{"compound": "B2 CdCa", "space_group": "Pm3̄m, No. 221", "system": "at the r2SCAN equilibrium geometry", "method": "r²SCAN with spin–orbit coupling", "ρ₀λ product (constant mean free path approximation) [×10⁻¹⁶ Ω m²]": 10.8}
{"compound": "BiZr", "space_group": "Cmcm, No. 63", "system": "r2SCAN-optimized geometry with lattice parameters a < b < c", "method": "DFT-PBEsol", "resistivity–mean free path product for transport along a, constant-λ approximation [×10⁻¹⁶ Ω m²]": 31.2, "ρλ along the b axis at constant λ [×10⁻¹⁶ Ω m²]": 37.0, "(ρ₀λ)_c, constant mean free path [×10⁻¹⁶ Ω m²]": 24.8, "ρ0λ from the directionally averaged conductivity in the constant-mean-free-path approximation [×10⁻¹⁶ Ω m²]": 30.2}
{"compound": "Pt2Al3", "space_group": "P-3m1", "system": "r2SCAN structure", "method": "DFT-PBEsol", "resistivity–mean free path product for transport along a, constant-λ approximation [×10⁻¹⁶ Ω m²]": 14.3, "(ρ₀λ)_c, constant mean free path [×10⁻¹⁶ Ω m²]": 27.6, "ρ0λ from the directionally averaged conductivity in the constant-mean-free-path approximation [×10⁻¹⁶ Ω m²]": 17.1}
{"compound": "TiOsGe", "space_group": "Ima2", "system": "r2SCAN structure, axes c < a < b", "method": "r²SCAN with spin–orbit coupling", "resistivity–mean free path product for transport along a, constant-λ approximation [×10⁻¹⁶ Ω m²]": 31.1, "ρλ along the b axis at constant λ [×10⁻¹⁶ Ω m²]": 73.7, "(ρ₀λ)_c, constant mean free path [×10⁻¹⁶ Ω m²]": 66.5, "ρ0λ from the directionally averaged conductivity in the constant-mean-free-path approximation [×10⁻¹⁶ Ω m²]": 49.4}
{"compound": "PdTa", "space_group": "P4/nmm, No. 129", "system": "at the r2SCAN equilibrium geometry", "method": "r²SCAN with spin–orbit coupling", "resistivity–mean free path product for transport along a, constant-λ approximation [×10⁻¹⁶ Ω m²]": 9.86, "(ρ₀λ)_c, constant mean free path [×10⁻¹⁶ Ω m²]": 21.5, "ρ0λ from the directionally averaged conductivity in the constant-mean-free-path approximation [×10⁻¹⁶ Ω m²]": 12.0}
{"compound": "Ni3Sb", "space_group": "Pmmn", "system": "with the a axis shorter than b", "method": "r²SCAN with spin–orbit coupling", "remark": "not checked against measurements", "resistivity–mean free path product for transport along a, constant-λ approximation [×10⁻¹⁶ Ω m²]": 6.89, "ρλ along the b axis at constant λ [×10⁻¹⁶ Ω m²]": 11.7, "(ρ₀λ)_c, constant mean free path [×10⁻¹⁶ Ω m²]": 8.84, "ρλ averaged over directions at constant λ [×10⁻¹⁶ Ω m²]": 8.74}
{"compound": "PtHfSi", "space_group": "Pnma, No. 62", "system": "DFT-r2SCAN optimised structure, b0 < a0 < c0", "method": "DFT-r2SCAN", "remark": "its Fermi surface is small, so slight doping could change this greatly", "resistivity–mean free path product for transport along a, constant-λ approximation [×10⁻¹⁶ Ω m²]": 195, "ρλ along the b axis at constant λ [×10⁻¹⁶ Ω m²]": 111, "(ρ₀λ)_c, constant mean free path [×10⁻¹⁶ Ω m²]": 199, "ρ0λ from the directionally averaged conductivity in the constant-mean-free-path approximation [×10⁻¹⁶ Ω m²]": 156}
{"compound": "RhMoP", "space_group": "Pnma, No. 62", "system": "DFT-r2SCAN optimised structure, b0 < a0 < c0", "method": "DFT-r2SCAN", "resistivity–mean free path product for transport along a, constant-λ approximation [×10⁻¹⁶ Ω m²]": 34.4, "ρλ along the b axis at constant λ [×10⁻¹⁶ Ω m²]": 17.2, "(ρ₀λ)_c, constant mean free path [×10⁻¹⁶ Ω m²]": 43.8, "ρ0λ from the directionally averaged conductivity in the constant-mean-free-path approximation [×10⁻¹⁶ Ω m²]": 27.3}